Within vdW-DF-C09, WHfS2Te2 (P-6m2, hexagonal) is found to have a DOS near EF (about ±0.2 eV) of 0.461 states/eV per atom. ZrTi3NbN5 (I4mm, tetragonal) ((001) biaxial strain, ε = +1.5%) was studied in DFT-LDA, where its DOS near EF (about ±0.2 eV) equals 0.447 states/eV per atom.